{"formula": "DyNiZn", "sg": "P-62m, #189", "xc": "r2SCAN meta-GGA", "shear modulus [GPa]": 32.6, "Young's modulus of elasticity [GPa]": 87.8, "Poisson's ratio ν": 0.35, "density [g/cm3]": 9.14, "bulk modulus [GPa]": 96.4, "universal anisotropy factor A_U": 0.25}
{"formula": "InGa4S7", "sg": "Pmn21", "xc": "r2SCAN+rVV10", "shear modulus [GPa]": 18.6, "Young's modulus of elasticity [GPa]": 45.5, "Poisson's ratio ν": 0.23, "density [g/cm3]": 3.65, "bulk modulus [GPa]": 27.6, "universal anisotropy factor A_U": 0.47}
{"formula": "ScZr6In", "sg": "P4/mmm", "xc": "r2SCAN meta-GGA", "shear modulus [GPa]": 43.1, "Young's modulus of elasticity [GPa]": 111, "Poisson's ratio ν": 0.29, "density [g/cm3]": 6.39, "bulk modulus [GPa]": 90.0, "universal anisotropy factor A_U": 0.70}
{"formula": "K2PdAs2", "sg": "Cmcm, #63", "xc": "r2SCAN+rVV10", "shear modulus [GPa]": 13.7, "Young's modulus of elasticity [GPa]": 35.0, "Poisson's ratio ν": 0.27, "density [g/cm3]": 4.05, "bulk modulus [GPa]": 25.4, "universal anisotropy factor A_U": 0.97}